Simulation summary

We ran HSE06+BSE on cubic Ba₂ZrPbO₆ (space group Fm-3m, cubic) (uniaxial strain ∥ [111]: +1%) and found that its n at 589 nm including e–h interaction is 2.233.